Compound  Space group  Case  Functional  Result
Ge  P43212  -  GGA-PBEsol  median photon energy of the optical transitions 1.953 eV
CrSCl  -  sheet, two layers, parallel, Cl over Cl  r²SCAN+rVV10  a 3.420 Å; mean nearest-neighbour (NN) spacing 2.379 Å; distance between the outermost atomic planes 8.594 Å; spacing d between monolayer centers in the bilayer 5.860 Å